Simulation summary

Q: What does r2SCAN+rVV10 give for the 193Ir Mössbauer spectrum of Ca2CoIr in R3m, rhombohedral?
A: The Ir IS vs. Ir metal is 2.46 mm/s.

Q: What does DFT-r2SCAN give for the 193Ir Mössbauer spectrum of LaIr4Sn6 in I-42m, tetragonal?
A: The Ir IS vs. Ir metal is -0.72 mm/s.